DFT results

[r2SCAN] amorphous InGaZnO4 (cooled at 270 K/ps), O atom (bonded to 1 Ga and 3 Zn; 3.24 Å from the defect) at an O vacancy (charge 0; the missing O was bonded to 2 In and 2 Zn; nearest metals Zn at 1.7 Å, In at 1.9 Å, In at 2.1 Å, Zn at 2.6 Å and Zn at 3.2 Å) (remark: not checked against measurements; a learned potential made the glass; with the core hole its sign may differ): O 1s binding energy shift without final-state effects, relative to the O average in the defect-free film = 0.08 eV, initial-state ΔBE(O 1s) vs. the same atom without the defect = 0.10 eV